Simulation summary

AlNb3O9 (P-6c2, #188)
functional: G0W0@HSE06
lowest direct HSE06+G0W0 bandgap: 7.12 eV
difference between the lowest direct and fundamental band gaps (E_dir − E_g) from G₀W₀ on top of HSE06: 0.09 eV

TiFeCoSi (F-43m, #216)
functional: DFT (r2SCAN)
calculated energy band gap: 0.00 eV

wurtzite MgTe (11-20) (P63mc, #186)
functional: DFT (r2SCAN)
γ_surf: 0.35 J m-2

BaPd2Sn (P63/mmc, #194)
functional: r²SCAN+rVV10
formation enthalpy: -0.72 eV/atom